Computed values

Nb2C (P-3m1), (11-20) surface, 6.2 Å film by optB88-vdW (remark: doubtful: it includes the strain energy of another functional's geometry) => surface energy 3.28 J/m²
Mg6MnGa2 (10-10) (P-62m, no. 189), 6.9 Å film by DFT-LDA (remark: not the ground state) => density of states within about 0.2 eV of the Fermi level 0.759 states/eV per atom, spin polarisation near the Fermi level -40.72 %, largest spin moment on one atom 3.535 μB
Mg4Sc3Ag (P4/mmm, no. 123) by DFT (r2SCAN) => density of states within about 0.2 eV of the Fermi level 0.854 states/eV per atom
Cu5Ge (C2/m), neutral Cu vacancy (site 1 of 3), 36-atom cell by r²SCAN+D3(BJ)-ATM => density of states within about 0.4 eV of the Fermi level 0.298 states/eV per atom
ZnGeN2 (110) (I-42d, no. 122), 8.0 Å film by HSEsol => calculated band gap 2.57 eV [observed: bulk ZnGeN2 (Pna21): band gap 3.3 eV (approximate value)]
Mg2ZnO3 (Ama2, no. 40) by DFT-LDA => volume 14.1 Å³ per atom
In2S3 (110) (Imm2, no. 44), 11.2 Å film by DFT (PBEsol) => electron affinity 4.80 eV
RhZn2Ga (0001) (P63/mmc, no. 194), 7.9 Å film by hybrid DFT (HSE06) => calculated band gap 0.00 eV
TiV3 (Fm-3m, no. 225), neutral titanium vacancy (Vac_Ti), 32-atom cell, V-rich by DFT (PBEsol) => defect formation energy 1.99 eV
Y4CoNi3Sn2 (Cm, no. 8) by PET-OMat-S (machine-learned potential) (remark: doubtful: it relaxed to a cell whose proportions differ from the given one's by over 8%) => transverse speed of sound in a polycrystal 2.219 km/s, elastic Debye temperature 271.6 K
Ni6Zn2C (Fm-3m), (111) surface, 16.6 Å film by vdW-DF2 => density of states within about 0.2 eV of the Fermi level 0.411 states/eV per atom
Ba2IrO3 (Immm), (100) surface, 7.7 Å film by DFT-LDA => density of states within about 0.2 eV of the Fermi level 1.052 states/eV per atom